Computed values

1. amorphous SiO2 with 4.1 OH per nm², reaction O-H* + Ta(NMe2)5 → O-Ta(NMe2)4* + HNMe2 (Ta(NMe2)5 = pentakis(dimethylamido)tantalum) at a full inhibitor layer of acetic acid (bound by AcOH + OH* → C2H3O2* + H2O; 3.4 per nm²), less one molecule per cell,, 1.45 nm² cell, gas at 10 Pa: transition-state theory on r2SCAN+rVV10 (remark: not checked against measurements; from a constrained structure, not a true saddle; one patch of a glass that a learned potential made; the slab has a lower form; with estimated vibrations) log10(r$_{net}$ / s⁻¹) per site at 150 °C, competing reactions neglected 0.6, log10(r$_{net}$ / s⁻¹) per site at 250 °C, competing reactions neglected -0.4, log10(r$_{net}$ / s⁻¹) per site at 350 °C, competing reactions neglected -1.0